trigonal Cr2 Fe1 Fr1 O8 [P-3] by r2SCAN+U => formation energy from the elements -1.80 eV/atom
monoclinic Gd1 Ge2 O7 Sc1 [C2] by r²SCAN => stiffness matrix element C11 265 GPa, stiffness matrix element C12 93.8 GPa, stiffness matrix element C13 111 GPa, stiffness matrix element C22 166 GPa, stiffness matrix element C23 105 GPa, stiffness matrix element C33 198 GPa